Calculations on BaCoBi2 [Cmcm] (no spin) with vdW-DF-cx (remark: doubtful: it includes the strain energy of another functional's geometry) yield a ΔE vs. the FM-initialized calculation of -33.15 meV per Co atom. With HSE06+D3(BJ), we obtain for monoclinic C<sub>2</sub>H<sub>5</sub>N<sub>3</sub>O<sub>3</sub> [Cc] (pressure: 3 GPa) a computed energy band gap of 4.55 eV.